First-principles data

formula; case; method; remark; C_Q(¹¹⁵In) [MHz]
amorphous InGaZnO4 (a-InGaZnO4); "In atom (bonded to 5 O; 2.52 Å from the defect) at interstitial H (charge +1; as a hydroxyl; nearest metals In at 2.3 Å, Ga at 2.4 Å, In at 2.5 Å, Ga at 2.6 Å and Ga at 2.9 Å)"; LAK on r2SCAN geometries; "such values missed their lab check, which had only other elements; a learned potential made the glass"; 97